Calculated properties

| compound | symmetry | system | functional | remark | result |
|---|---|---|---|---|---|
| monoclinic MgZn2 (001) | C2/c | 9.7 Å slab | r2SCAN | - | electronic density of states near the Fermi level (within about 0.2 eV) 0.270 states/eV per atom |
| Y6S3Te2Se4 | P1 | - | r²SCAN+D3(BJ) | - | ΔEf -2.10 eV/atom |
| monoclinic Cs2Ga2As2O (110) | C2/m | 7.6 Å slab | HSE06 | - | conduction band minimum below the vacuum level 1.33 eV |
| triclinic SrCaAs2P4 | P1 | - | RPA@r²SCAN | - | ΔEf -0.67 eV/atom |
| monoclinic Hf2Ta5NbC6 | Cm | dopants on nearby sites | HSE06 | doubtful: it includes the strain energy of another functional's geometry | pair interaction energy (negative = attractive) 0.077 eV |
| monoclinic PbCd2Se3 (010) | C2/c | 18.5 Å slab | HSE06 | - | calculated minimum vertical band gap 1.294 eV |
| Rh3Ga | Pmmn | (100) surface, 6.6 Å film | r²SCAN+SOC | - | calculated electronic band gap 0.00 eV |
| hexagonal BaSi2 | P6/mmm | Zn dopant on a Si site (Zn_Si), 1-in-24 replacement | PBEsol | - | electronic density of states near the Fermi level (within about 0.4 eV) 0.481 states/eV per atom |
| orthorhombic RuNiGaAl | Pmmm | Sn dopant on an Al site (Sn_Al), 1-in-8 replacement | rev-vdW-DF2 | doubtful: it includes the strain energy of another functional's geometry | substitution energy E_sub 1.99 eV |
| InGeS3 | - | Zn dopant on an In site (Zn_In) in a sheet, 1-in-8 replacement | HSE06 | doubtful: the k-mesh, or the interpolation on it, may be too coarse | calculated largest energy gap near the Fermi level 2.252 eV |
| β-MoGe2 | - | Na dopant on a Ge site (Na_Ge), 1-in-18 replacement | PBEsol | - | electronic density of states near the Fermi level (within about 0.4 eV) 0.382 states/eV per atom |
| tetragonal Ti2Ni2CuAl5 | P4/mbm | - | EAM (force field) | - | GH 18.99 GPa; Young's modulus (Voigt–Reuss–Hill average) 52.89 GPa; elastic constant C11 91.20 GPa; elastic constant C12 78.29 GPa; elastic constant C13 68.58 GPa; elastic constant C33 126.8 GPa |